{"compound": "methylated amorphous SiO2 (a model of SiOCH), with 2.8 Si-CH3 and 1.4 OH per nm²", "system": "reaction O-[C4H12NSi]* + Ru(dmpd)2 → O-Ru(dmpd)* + [C4H12NSi]dmpd (Ru(dmpd)2 = bis(2,4-dimethylpentadienyl)ruthenium) at a full inhibitor layer of bis(dimethylamino)dimethylsilane (bound by SiMe2(NMe2)2 + H* → SiC4H12N* + C2H7N; 0.7 per nm²), 1.45 nm² cell, gas at 10 Pa", "method": "transition-state theory on r2SCAN+rVV10", "remark": "not checked against measurements; from a constrained structure, not a true saddle; one patch of a glass that a learned potential made; the final products' energy is unknown; the slab may have a lower form; with estimated vibrations", "log10(net TOF / s⁻¹) at 150 °C, without competing reactions": -49.3, "log10(net TOF / s⁻¹) at 250 °C, without competing reactions": -40.0, "log10(net TOF / s⁻¹) at 350 °C, without competing reactions": -33.7}
{"compound": "amorphous Si3N4 surface with 4.3 NH2 nm⁻² and 4.3 NH nm⁻²", "system": "reaction RuO4 → RuO4* (in which the surface's Si-N bond parts) at a full inhibitor layer of HCOOH (bound by HCOOH + NH2* → CHO2* + NH3; 4.3 per nm²), less one molecule per cell,, 1.16 nm² surface unit cell, gas-phase pressure of 10 Pa", "method": "transition-state theory on HSE06-D3(BJ)//r2SCAN+rVV10", "remark": "not checked against measurements; a higher saddle may lie on the way; from a constrained structure, not a true saddle; its edge-sharing tetrahedra may be unusually reactive; one patch of a glass that a learned potential made; other bonds change too; the product can fall back, so it assumes a further step that takes 1 s; the slab has a lower form; with estimated vibrations", "log10(net TOF / s⁻¹) at 150 °C, without competing reactions": -16.3, "log10(net TOF / s⁻¹) at 250 °C, without competing reactions": -13.0, "log10(net TOF / s⁻¹) at 350 °C, without competing reactions": -10.8}